DFT results

| crystal | symmetry | theory | result |
|---|---|---|---|
| AcMg4In2 | R-3m | r²SCAN | number of electrons in occupied 6d states per Ac atom 2.4; mean energy of the filled actinium 6d states measured from the Fermi level -1.91 eV; number of electrons in occupied 5f states per Ac atom 0.3; mean energy of the filled actinium 5f states measured from the Fermi level -2.25 eV; number of electrons in occupied 5s states per In atom 1.4; mean energy of the filled indium 5s states measured from the Fermi level -5.81 eV |
| cubic NbO | Pm-3m | r²SCAN | number of electrons in occupied 4d states per Nb atom 3.6; mean energy of the filled niobium 4d states measured from the Fermi level -3.53 eV; number of electrons in occupied 2p states per O atom 4.8; mean energy of the filled oxygen 2p states measured from the Fermi level -6.97 eV |
| Ti4AgAu | P4/mmm | r²SCAN | number of electrons in occupied 3d states per Ti atom 2.9; mean energy of the filled titanium 3d states measured from the Fermi level -1.41 eV; number of electrons in occupied 4d states per Ag atom 9.7; mean energy of the filled silver 4d states measured from the Fermi level -5.42 eV; number of electrons in occupied 5d states per Au atom 9.6; mean energy of the filled gold 5d states measured from the Fermi level -5.40 eV |
| C6H6BiCl4N3 | P-1 | r²SCAN+rVV10 | number of electrons in occupied 6s states per Bi atom 2.0; occupied Bi 6s band centre relative to the VBM -8.70 eV; number of electrons in occupied 6p states per Bi atom 1.5; occupied Bi 6p band centre relative to the VBM -2.97 eV; number of electrons in occupied 2p states per C atom 2.8; occupied C 2p band centre relative to the VBM -4.51 eV |
| rhombohedral LiY4ZnAl2 | R-3m | r²SCAN | number of electrons in occupied 4d states per Y atom 2.2; mean energy of the filled yttrium 4d states measured from the Fermi level -1.51 eV; number of electrons in occupied 3d states per Zn atom 9.9; mean energy of the filled zinc 3d states measured from the Fermi level -7.26 eV; number of electrons in occupied 3p states per Al atom 2.7; mean energy of the filled aluminum 3p states measured from the Fermi level -1.54 eV |
| Fe5Rh6Pt | Cmmm | r²SCAN | number of electrons in occupied 3d states per Fe atom 6.4; mean energy of the filled iron 3d states measured from the Fermi level -3.81 eV; number of electrons in occupied 4d states per Rh atom 8.4; mean energy of the filled rhodium 4d states measured from the Fermi level -2.96 eV; number of electrons in occupied 5d states per Pt atom 9.0; mean energy of the filled platinum 5d states measured from the Fermi level -3.24 eV |
| trigonal NiScS2 | P3m1 | r²SCAN | number of electrons in occupied 3d states per Ni atom 8.8; mean energy of the filled nickel 3d states measured from the Fermi level -1.84 eV; number of electrons in occupied 3d states per Sc atom 1.8; number of electrons in occupied 3p states per S atom 4.8; mean energy of the filled sulfur 3p states measured from the Fermi level -4.08 eV |
| trigonal InRu2O6 | P-3m1 | r²SCAN | number of electrons in occupied 5s states per In atom 0.5; mean energy of the filled indium 5s states measured from the Fermi level -6.47 eV; number of electrons in occupied 5p states per In atom 0.6; mean energy of the filled indium 5p states measured from the Fermi level -5.46 eV; number of electrons in occupied 4d states per Ru atom 5.8; mean energy of the filled ruthenium 4d states measured from the Fermi level -4.48 eV |
| trigonal Cs2SnAs2Te6 | P-3 | r²SCAN+rVV10 | number of electrons in occupied 5p states per Cs atom 6.0; occupied Cs 5p band centre relative to the VBM -8.33 eV; number of electrons in occupied 5s states per Sn atom 1.4; occupied Sn 5s band centre relative to the VBM -7.59 eV; number of electrons in occupied 5p states per Sn atom 2.2; occupied Sn 5p band centre relative to the VBM -4.46 eV |
| orthorhombic Ba4Ti2IrO10 | Cmce | r²SCAN | number of electrons in occupied 2p states per O atom 5.0; occupied O 2p band centre relative to the VBM -3.40 eV |
| triclinic VTeSe | P-1 | r²SCAN+rVV10 | number of electrons in occupied 4p states per Se atom 4.5; mean energy of the filled selenium 4p states measured from the Fermi level -3.25 eV |
| tetragonal BaNd2In2O7 | P42/mnm | r²SCAN | number of electrons in occupied 5p states per Ba atom 5.9; occupied Ba 5p band centre relative to the VBM -11.00 eV; number of electrons in occupied 5d states per Nd atom 1.2; occupied Nd 5d band centre relative to the VBM -2.20 eV; number of electrons in occupied 5s states per In atom 0.5; occupied In 5s band centre relative to the VBM -4.98 eV |